Ti8Ta4CoNi3 [I4/mmm]
functional: MACE-MPA-0 (machine-learned potential)
transverse speed of sound in a polycrystal: 1.997 km/s
elastic Debye temperature: 269.7 K

ZnPbSe2 [P4/mmm]
functional: HISS
transverse speed of sound in a polycrystal: 2.028 km/s
elastic Debye temperature: 232.3 K

TiSbP3 [Pm]
functional: GGA-PBEsol
transverse speed of sound in a polycrystal: 2.905 km/s
elastic Debye temperature: 367.9 K